amorphous form of InGaZnO4, In atom (neighbours O at 2.05, 2.07, 2.14, 2.15 and 2.27 Å; nearest metal Ga at 3.04 Å; 5.32 Å from the defect) at an O vacancy (charge +1; the missing O was bonded to 2 In and 1 Ga; nearest metals In at 1.9 Å, In at 2.0 Å, Ga at 2.6 Å, Ga at 2.7 Å and In at 3.5 Å) | DFT (r2SCAN) (remark: not checked against measurements; a learned potential made the glass; this method's Ga and In couplings were 30 to 70% too small in two measured radicals; the isotropic part lacks core polarization) | isotropic hyperfine parameter a for In-115: 105 MHz | smallest-magnitude principal value of the ¹¹⁵In hyperfine tensor: 101 MHz | middle eigenvalue of the In-115 hyperfine matrix (ordered by magnitude): 101 MHz | largest-magnitude principal value of the ¹¹⁵In hyperfine tensor: 113 MHz